{"formula": "Hf2YN3", "sg": "I4/mmm", "xc": "PET-MAD-S 1.6 (machine-learned potential)", "bulk elastic modulus [GPa]": 200}
{"formula": "Pd2In3", "sg": "P-3m1", "case": "+2% uniaxial strain along [11-20]", "xc": "PET-OMat-S (machine-learned potential)", "cell volume per atom [Å^3/atom]": 21}